Calculated properties

r²SCAN run on Pt₂NbGe (Pmma, #51) finished: plasma energy ħω_p = 4.30 eV, vF,rms = 4.51 ×10⁵ m/s, resistivity–mean free path product (ρλ) = 13.4 ×10⁻¹⁶ Ω m², lowest plasma frequency ωp = 3.39 eV, maximum plasma energy ħω_p = 4.97 eV, electrical resistivity times electron mean free path (ρ·λ) for transport along the best axis = 10.0 ×10⁻¹⁶ Ω m²
r²SCAN run on Ag₂Au (C2/m, #12) finished: plasma energy ħω_p = 7.93 eV, vF,rms = 12.5 ×10⁵ m/s, resistivity–mean free path product (ρλ) = 10.1 ×10⁻¹⁶ Ω m², lowest plasma frequency ωp = 7.61 eV, maximum plasma energy ħω_p = 8.39 eV, electrical resistivity times electron mean free path (ρ·λ) for transport along the best axis = 8.65 ×10⁻¹⁶ Ω m²
r²SCAN run on LuPtSi (Pnma, #62) finished: plasma energy ħω_p = 4.24 eV, vF,rms = 5.90 ×10⁵ m/s, resistivity–mean free path product (ρλ) = 17.0 ×10⁻¹⁶ Ω m², lowest plasma frequency ωp = 3.45 eV, maximum plasma energy ħω_p = 5.34 eV, electrical resistivity times electron mean free path (ρ·λ) for transport along the best axis = 10.4 ×10⁻¹⁶ Ω m²
r²SCAN run on Ca2Pt4Zn3Ga (P-4m2) finished: plasma energy ħω_p = 4.44 eV, vF,rms = 6.42 ×10⁵ m/s, resistivity–mean free path product (ρλ) = 17.1 ×10⁻¹⁶ Ω m², lowest plasma frequency ωp = 3.77 eV, maximum plasma energy ħω_p = 4.73 eV, electrical resistivity times electron mean free path (ρ·λ) for transport along the best axis = 15.0 ×10⁻¹⁶ Ω m²